DFT results

We ran r2SCAN+U on Ba<sub>2</sub>Tb<sub>2</sub>Co<sub>4</sub>O<sub>11</sub> [No. 3] and found that its average QTAIM charge of Ba is 1.57 e, its average QTAIM charge of Tb is 2.23 e, its average QTAIM charge of Co is 1.53 e and its average QTAIM charge of O is -1.25 e.
When LaPtP [No. 194] is calculated with r²SCAN, the average QTAIM charge of La is 1.70 e, the average QTAIM charge of Pt is -0.94 e and the average QTAIM charge of P is -0.76 e.
When Zr2Ag2Zn15 [R-3m] is calculated with r²SCAN, the average QTAIM charge of Zr is 1.47 e, the average QTAIM charge of Ag is -0.43 e and the average QTAIM charge of Zn is -0.14 e.
We ran r2SCAN+rVV10 on CaLa2Bi2 [P4/mbm] and found that its average QTAIM charge of La is 1.29 e and its average QTAIM charge of Bi is -1.72 e.
We ran r²SCAN on Sr<sub>3</sub>Ag<sub>2</sub>Ge<sub>4</sub> [No. 12] and found that its average QTAIM charge of Sr is 1.42 e, its average QTAIM charge of Ag is -0.61 e and its average QTAIM charge of Ge is -0.76 e.
We ran r2SCAN+U on MnPa<sub>2</sub>MoO<sub>8</sub> [No. 119] and found that its average QTAIM charge of Mn is 1.60 e, its average QTAIM charge of Pa is 2.98 e, its average QTAIM charge of Mo is 2.36 e and its average QTAIM charge of O is -1.24 e.
We ran r²SCAN on Ca<sub>2</sub>MgPd<sub>4</sub>Si<sub>3</sub> [No. 115] and found that its average QTAIM charge of Ca is 1.43 e, its average QTAIM charge of Mg is 1.54 e, its average QTAIM charge of Pd is -1.17 e and its average QTAIM charge of Si is 0.10 e.
When Nb<sub>2</sub>BeB [No. 38] is calculated with r²SCAN, the average QTAIM charge of Nb is 0.82 e, the average QTAIM charge of Be is 0.60 e and the average QTAIM charge of B is -2.24 e.
When Ti<sub>2</sub>MoGe [No. 123] is calculated with r²SCAN, the average QTAIM charge of Ti is 1.13 e, the average QTAIM charge of Mo is -0.89 e and the average QTAIM charge of Ge is -1.38 e.
When Sr<sub>2</sub>CuIn<sub>7</sub> [No. 115] is calculated with r²SCAN, the average QTAIM charge of Sr is 1.40 e, the average QTAIM charge of Cu is -0.37 e and the average QTAIM charge of In is -0.35 e.
We ran r²SCAN on Cu<sub>5</sub>Au<sub>2</sub>Zn<sub>2</sub> [No. 5] and found that its average QTAIM charge of Cu is 0.10 e, its average QTAIM charge of Au is -0.63 e and its average QTAIM charge of Zn is 0.39 e.
We ran r²SCAN on Cu<sub>2</sub>ZnAsS<sub>4</sub> [No. 121] and found that its average QTAIM charge of Cu is 0.57 e, its average QTAIM charge of Zn is 0.94 e, its average QTAIM charge of As is 0.88 e and its average QTAIM charge of S is -0.74 e.
When SrFePu<sub>2</sub>N<sub>4</sub> [No. 63] is calculated with r²SCAN, the average QTAIM charge of Sr is 1.49 e, the average QTAIM charge of Fe is 1.08 e, the average QTAIM charge of Pu is 1.94 e and the average QTAIM charge of N is -1.61 e.
When MgAuZn [Cmcm] is calculated with r²SCAN, the average QTAIM charge of Mg is 1.60 e, the average QTAIM charge of Au is -1.75 e and the average QTAIM charge of Zn is 0.15 e.
When FeRhAs [No. 11] is calculated with r²SCAN, the average QTAIM charge of Fe is 0.43 e, the average QTAIM charge of Rh is -0.11 e and the average QTAIM charge of As is -0.32 e.
We ran r²SCAN on Na<sub>3</sub>VO<sub>3</sub>S [No. 161] and found that its average QTAIM charge of Na is 0.88 e, its average QTAIM charge of V is 2.08 e, its average QTAIM charge of O is -1.17 e and its average QTAIM charge of S is -1.23 e.
When RuPd<sub>2</sub>Pt<sub>9</sub> [No. 123] is calculated with r²SCAN, the average QTAIM charge of Ru is 0.61 e, the average QTAIM charge of Pd is 0.17 e and the average QTAIM charge of Pt is -0.10 e.
We ran r²SCAN on Cr<sub>6</sub>Rh<sub>5</sub>Pt [No. 71] and found that its average QTAIM charge of Cr is 0.84 e, its average QTAIM charge of Rh is -0.77 e and its average QTAIM charge of Pt is -1.15 e.
We ran r²SCAN on FeIr<sub>4</sub>Al<sub>5</sub> [No. 123] and found that its average QTAIM charge of Fe is -1.85 e, its average QTAIM charge of Ir is -2.30 e and its average QTAIM charge of Al is 2.21 e.
When ScHf2Fe4Ge4 [Immm] is calculated with r²SCAN, the average QTAIM charge of Sc is 1.59 e, the average QTAIM charge of Hf is 1.54 e, the average QTAIM charge of Fe is -0.12 e and the average QTAIM charge of Ge is -1.05 e.
We ran r²SCAN on W3B2 [P4/mbm] and found that its average QTAIM charge of W is 0.67 e and its average QTAIM charge of B is -1.00 e.
We ran r²SCAN on Ca2PdGa10 [I4/mmm] and found that its average QTAIM charge of Ca is 1.40 e, its average QTAIM charge of Pd is -0.96 e and its average QTAIM charge of Ga is -0.18 e.
When ordered RbLiPS<sub>3</sub> [No. 12] is calculated with r2SCAN+rVV10, the average QTAIM charge of Rb is 0.84 e, the average QTAIM charge of Li is 0.88 e, the average QTAIM charge of P is 1.30 e and the average QTAIM charge of S is -1.01 e.
We ran r²SCAN on CaAuZn<sub>2</sub>Sn [No. 107] and found that its average QTAIM charge of Ca is 1.45 e, its average QTAIM charge of Au is -1.21 e, its average QTAIM charge of Zn is 0.16 e and its average QTAIM charge of Sn is -0.55 e.
We ran r²SCAN on LaPdAuAl2 [P4/nmm] and found that its average QTAIM charge of La is 1.57 e, its average QTAIM charge of Pd is -2.63 e, its average QTAIM charge of Au is -1.74 e and its average QTAIM charge of Al is 1.40 e.
We ran r2SCAN+rVV10 on HgP15 [P-1] and found that its average QTAIM charge of Hg is 0.17 e and its average QTAIM charge of P is -0.01 e.
We ran r²SCAN on tristrontium phosphate [No. 14] and found that its average QTAIM charge of Sr is 1.68 e, its average QTAIM charge of P is 3.86 e and its average QTAIM charge of O is -1.60 e.
When WCs2Br2Cl4 [I4/mmm] is calculated with r2SCAN+U+rVV10, the average QTAIM charge of Cs is 0.87 e, the average QTAIM charge of W is 2.05 e, the average QTAIM charge of Br is -0.61 e and the average QTAIM charge of Cl is -0.64 e.
When Sc<sub>2</sub>Pd<sub>2</sub>In [No. 71] is calculated with r²SCAN, the average QTAIM charge of Sc is 1.57 e, the average QTAIM charge of Pd is -1.40 e and the average QTAIM charge of In is -0.33 e.
When MgAg14Au [Amm2] is calculated with r²SCAN, the average QTAIM charge of Mg is 1.57 e, the average QTAIM charge of Ag is -0.06 e and the average QTAIM charge of Au is -0.68 e.
When Sr<sub>2</sub>BiSbS<sub>5</sub> [No. 36] is calculated with r2SCAN+rVV10, the average QTAIM charge of Sr is 1.56 e, the average QTAIM charge of Bi is 1.33 e, the average QTAIM charge of Sb is 1.18 e and the average QTAIM charge of S is -1.13 e.
When K<sub>2</sub>NaCrBr<sub>6</sub> [No. 14] is calculated with r2SCAN+U+rVV10, the average QTAIM charge of K is 0.85 e, the average QTAIM charge of Na is 0.87 e, the average QTAIM charge of Cr is 1.52 e and the average QTAIM charge of Br is -0.68 e.